According to r2SCAN+rVV10//rev-vdW-DF2, the reaction Al(Cp)* → Al* + (Cp)* on Al-terminated Al3Ti(110) (remark: this method puts whole depositions too far uphill) has a reaction energy at infinite separation of the adsorbed species of 0.59 eV.
At the rev-vdW-DF2 level, cyclo[C(CH)CHCHCHCHCH]* → cyclo[C(C)CHCHCHCHCH]* + H* on Mo(110) (remark: not checked against measurements) shows a reaction energy at infinite separation of the adsorbed species of -0.26 eV.
According to rev-vdW-DF2 on r2SCAN+rVV10 geometries, the reaction Al-O + H2O → Al-OH + H-O of one molecule with one Al-O bond in amorphous MgAl2O4 (at one 1.75 Å bond picked for a low product, with the attacked Al bonded to 4 O, and the leaving O to 2 Al and 1 Mg at angles of 96° and 132° to the bond) (remark: the same calculation in r2SCAN+rVV10 missed its lab check on reaction energies; a learned potential made the glass; other bonds change too; the search is unsure in glasses with a metal; the molecule falls apart with no barrier; the attacked bond doesn't fully break; includes a lasting rearrangement of the glass) has an energy change on reaction, starting from the free gas and the gas-free glass (negative when favoured) of -0.92 eV.
At the optB88-vdW//rev-vdW-DF2 level, the reaction Al(CH3)ClI* → Al(CH3)Cl* + I* on Al-terminated γ-TiAl(110) (remark: this method puts whole depositions too far uphill) shows a reaction energy at infinite separation of the adsorbed species of 0.04 eV.
According to RPBE//rev-vdW-DF2, the reaction SiHCl2* → SiCl2* + H* on Si-terminated PtSi(011) (axes b < a < c) (remark: not checked against measurements) has a reaction energy at infinite separation of the adsorbed species of -0.15 eV.
At the HSE06-D3(BJ)//r2SCAN+rVV10 level, the reaction Hf(MeCp)2Me2 → Hf(MeCp)2Me* + Me* (Hf(MeCp)2Me2 = dimethylbis(methylcyclopentadienyl)hafnium) on amorphous HfO2 with 6.7 OH per nm² (1.19 nm² cell) (remark: not checked against measurements; one patch of a glass that a learned potential made; other bonds change too) shows a ΔE, separated reactants → adsorbed products, annealed surface of -1.38 eV.
At the RPBE//rev-vdW-DF2 level, the reaction HI* + O* → OH* + I* on Al/Co-terminated CoAl(110) (remark: not checked against measurements) shows a reaction energy at infinite separation of the adsorbed species of -1.51 eV.
According to r2SCAN+rVV10//rev-vdW-DF2, the reaction cyclo[CH2CHCHCHCHCH]* → C6H6* + H* on Si-terminated C54-TiSi2(111) (remark: not checked against measurements) has a reaction energy at infinite separation of the adsorbed species of -0.55 eV.
According to r2SCAN+rVV10//rev-vdW-DF2, the surface reaction cyclo[CH2CH2CH2CHCH]* → cyclo[CH2CH2CHCHCH]* + H* over the Al-terminated (100) plane of RuAl (remark: not checked against measurements) has a reaction energy at infinite separation of the adsorbed species of 0.28 eV.
According to rev-vdW-DF2//r2SCAN+rVV10, the ligand transfer F* + AlCl(CH3)2 → Cl* + AlF(CH3)2, which hands Cl to a top Al atom (originally bonded to 3 O and 3 F; already with 2 Cl in place of as many F) on (0001) surface of fluorinated α-Al2O3, 15.3 F atoms/nm² (1.37 nm² cell) (remark: not checked against measurements; a state may be metastable) has an overall reaction energy for the lowest-energy surface structure found, separated reactants to separated products of 1.11 eV.
According to ωB97M-V//r2SCAN+rVV10, the reaction [C4H7O2]* + HfCl4 → Cl* + [C4H7O2]HfCl3 at a full inhibitor layer of butanoic acid (bound by nPrCOOH + OH* → C4H7O2* + H2O; 3.4 per nm²) on OH-terminated amorphous SiO2 (4.1 OH nm⁻²) (1.45 nm² cell) (remark: not checked against measurements; one patch of a glass that a learned potential made; the slab has a lower form) has a ΔE, separated reactants → adsorbed products of -1.37 eV.
According to RPBE//r2SCAN+rVV10, the reaction AlHMe2 → AlMe2* + H* (dissociative adsorption) on bare Ir(111) (1.02 nm² cell) (remark: not checked against measurements) has a product energy referenced to the separated reactants, at the energetically preferred site found of -2.07 eV.
At the RPBE//rev-vdW-DF2 level, Al(CH3)Cl2(a) → AlCl2(a) + CH3(a) on the rhodium (211) surface (remark: this method puts whole depositions too far uphill) shows a reaction energy at infinite separation of the adsorbed species of -0.51 eV.
At the optB88-vdW//rev-vdW-DF2 level, *AlClF2 → *AlClF + *F on the Al/Rh-terminated RhAl(110) facet (remark: this method puts whole depositions too far uphill) shows a reaction energy at infinite separation of the adsorbed species of 0.51 eV.
At the PBE0-D3(BJ) on r2SCAN+rVV10 geometries level, the reaction Si-N + H2O → Si-OH + H-N of one molecule with one Si-N bond in Si4O5N2 (amorphous) (at one 1.73 Å bond picked as typical, with the attacked Si bonded to 2 O and 2 N, and the leaving N to 3 Si at angles of 131° and 131° to the bond) (remark: the same calculation in r2SCAN+rVV10 missed its lab check on reaction energies; a learned potential made the glass; the attacked bond doesn't fully break) shows an energy change on reaction, starting from the free gas and the gas-free glass (negative when favoured) of 0.26 eV.
According to rev-vdW-DF2, the surface reaction SiHF2_ads → SiHF_ads + F_ads on tetragonal MoSi2(110) terminated by both Mo and Si atoms (remark: not checked against measurements) has a reaction energy at infinite separation of the adsorbed species of 0.33 eV.